Computed values

Q: What does PBEsol give for the (101) surface of NbSn2 in I4/mcm (8.6 Å film)?
A: The surface energy per unit area is 1.19 J/m2.

Q: What does RS-DDH give for a S substitutional on O in FrHO in #36 (8.33% S doping)?
A: The calculated widest band gap in the vicinity of the Fermi level is 4.246 eV and the calculated occupied-unoccupied gap is 4.246 eV.

Task: estimate the r2SCAN result for ordered Ga₀.₄Al₀.₆As in #8.
Answer: cell volume per atom 22.8 Å^3/atom

Q: What does r2SCAN give for a neutral Ni vacancy defect (site 5 of 5) in MnFeNi₁₄ in #123 (periodic cell with 32 atoms)?
A: The near-Fermi-level density of states (DOS, window half-width ≈ 0.4 eV) is 0.931 states/eV per atom, the spin polarization near the Fermi level is -67.54 %, the total spin magnetic moment of the cell is 31.86 Bohr magnetons and the maximum local spin moment is 3.624 Bohr magnetons.

Task: estimate the SOGGA result for a neutral C vacancy defect (site 1 of 2) in Ge₂Si₃C₃ in #38 (periodic cell with 32 atoms).
Answer: near-Fermi-level density of states (DOS, window half-width ≈ 0.4 eV) 0.115 states/eV per atom

Q: What does r2SCAN give for a neutral N vacancy (site 3 of 6) in TaW4MoN6 in P3m1 (48-atom cell)?
A: The near-Fermi-level density of states (DOS, window half-width ≈ 0.4 eV) is 0.608 states/eV per atom.

Task: estimate the PBEsol result for the (010) surface of AuZn5 in P21/m (12.0 Å film).
Answer: surface energy per unit area 1.07 J/m2

Task: estimate the r2SCAN result for an Al substitutional on Zn in MnZnSnSe₄ in #74 (sublattice concentration 1/4).
Answer: a-axis lattice constant 7.705 Å, lattice constant b 7.825 Å, lattice constant c 11.09 Å, mean distance between the dopant and its 4 nearest neighbours 2.427 Å and ΔV_atom/V_atom 0.552 %

Q: What does r2SCAN give for the (100) surface of LaCoGeN in P4/nmm (9.6 Å film)?
A: The near-Fermi-level density of states (DOS, window half-width ≈ 0.2 eV) is 0.450 states/eV per atom.

Task: estimate the r2SCAN result for a Si substitutional on As in MgZnSn₂As₄ in #82 (sublattice concentration 1/16).
Answer: a-axis lattice constant 5.947 Å, lattice constant c 11.95 Å, mean distance between the dopant and its 4 nearest neighbours 2.555 Å and ΔV_atom/V_atom -0.130 %

Q: What does HSE06+D3(BJ) give for Al₂S₂Se in #12?
A: The calculated band gap Eg is 2.87 eV.

Task: estimate the OFR2 result for a neutral Ar interstitial in ScSb in P63/mmc (32-atom cell).
Answer: near-Fermi-level density of states (DOS, window half-width ≈ 0.4 eV) 0.221 states/eV per atom

Q: What does HSE06 give for a neutral Al vacancy defect (6-fold site) in Ba₄SrGaAl₅ in #187 (33-atom supercell, referenced to the pure elements) (remark: doubtful: it includes the strain energy of another functional's geometry)?
A: The formation enthalpy is 1.48 eV.

Q: What does optB88-vdW give for CuCoNiS4 in Imma?
A: The near-Fermi-level density of states (DOS, window half-width ≈ 0.4 eV) is 0.453 states/eV per atom.

Task: estimate the HSE06+D3(BJ) result for a neutral Ga vacancy defect (site 2 of 3) in In₃Ga₃S₂Se₄ in #156 (periodic cell with 36 atoms) (remark: doubtful).
Answer: total spin magnetic moment of the cell 0.500 Bohr magnetons and maximum local spin moment 0.043 Bohr magnetons

Q: What does r2SCAN give for a neutral Ir vacancy defect (site 2 of 2) in WRuIr₂O₈ in #35 (periodic cell with 24 atoms)?
A: The near-Fermi-level density of states (DOS, window half-width ≈ 0.4 eV) is 0.427 states/eV per atom.

Task: estimate the r2SCAN result for Cu3Au-type VPt₃.
Answer: net magnetization 0.36 μB/atom
Experiment gives VPt3 (Pm-3m) a saturation moment per atom of 0.0253 μB (Cu3Au type, atomically ordered).

Q: What does GAM give for neutral interstitial H in PbCd₅S₂Se₄ in #8 (36-atom supercell, referenced to the pure elements) (remark: doubtful: it includes the strain energy of another functional's geometry)?
A: The formation enthalpy is 1.30 eV.

Q: What does PBEsol give for an Ag substitutional on Cu (next to 4 Al, 1 Cu and 3 Ni) in Ni₃Cu₃Al₂ in #160 (sublattice concentration 1/12)?
A: The near-Fermi-level density of states (DOS, window half-width ≈ 0.4 eV) is 0.542 states/eV per atom.

Q: What does vdW-DF-C09 give for Sr2Ca2Zn3 in R-3m?
A: The near-Fermi-level density of states (DOS, window half-width ≈ 0.4 eV) is 0.705 states/eV per atom.

Task: estimate the r2SCAN result for Nb substituting for Mo in Hg2Mo2O7 in P2/c (1 in 8).
Answer: calculated occupied-unoccupied gap 0.000 eV

Task: estimate the PBEsol result for KNa3Ag2SbBi in Pm.
Answer: aggregate compressional wave velocity VP 2.863 km s⁻¹, transverse acoustic velocity vT in polycrystalline form 1.575 km s⁻¹ and ΘD (elastic) 171.6 K

Task: estimate the r2SCAN result for Zr₅TaSi₄ in #83.
Answer: near-Fermi-level density of states (DOS, window half-width ≈ 0.4 eV) 0.587 states/eV per atom

Q: What does HSE12s give for the (112̄0) FrLuSe₂ surface in #166 (t_film = 10.3 Å)?
A: The calculated band gap Eg is 2.52 eV.

Q: What does HSE06 give for a neutral Mg interstitial in MgSc2RuC in P4/mmm (30-atom cell)?
A: The near-Fermi-level density of states (DOS, window half-width ≈ 0.4 eV) is 0.301 states/eV per atom.

Q: What does r2SCAN give for a (100) film of Ta4W (about 7 Å thick ({210} on the underlying cubic axes))?
A: The near-Fermi-level density of states (DOS, window half-width ≈ 0.2 eV) is 0.870 states/eV per atom.

Task: estimate the N12 result for RuCo₂Ni in #123 (remark: doubtful: it includes the strain energy of another functional's geometry).
Answer: E_form 0.16 eV atom⁻¹

Task: estimate the TASK result for LiBaSr₃Bi₃O₁₂ in #166.
Answer: average electron effective mass 0.42 m_e

Q: What does r²SCAN+D4+SOC give for the (110) surface of Rb2LiAlH6 in Fm-3m (11.3 Å film) (remark: doubtful: it includes the strain energy of another functional's geometry)?
A: The surface energy per unit area is 0.45 J/m2.

Q: What does HSE06 give for a neutral Cu-on-Ge antisite (4-fold site) in Ca2Pt4CuGe3 in P-4m2 (30-atom cell)?
A: The near-Fermi-level density of states (DOS, window half-width ≈ 0.4 eV) is 0.372 states/eV per atom.

Task: estimate the PBEsol result for a (010) film of Ru3Ga2Al (about 13 Å thick ({110} on the underlying cubic axes), with In for the outermost Ga).
Answer: near-Fermi-level density of states (DOS, window half-width ≈ 0.2 eV) 0.968 states/eV per atom

Q: What does PBEsol give for the (10-10) surface of Mg6PtGa2 in P-62m (13.4 Å film) (remark: doubtful)?
A: The near-Fermi-level density of states (DOS, window half-width ≈ 0.2 eV) is 0.357 states/eV per atom.